Simulation summary

interstitial oxygen near the interface between amorphous Al2O3 and the underlying amorphous InGa3Zn2O8, on the amorphous InGa3Zn2O8 side of interface 1 at 0.8 Å, 1 O + 1 Zn neighbours in the +1 state and 1 Al + 1 Ga + 1 Zn in the -2 state / HSE06 (remark: one site in one model; this method missed its lab check; includes rebonding) / unrelaxed trap level (+1 → 0, initial-state geometry) above the valence band top of amorphous InGa3Zn2O8: 3.62 eV / structural relaxation energy after vertical charging, q = +1 to q = 0: 1.92 eV / mass-weighted distortion ΔQ (+1/0): 9.2 amu^½ Å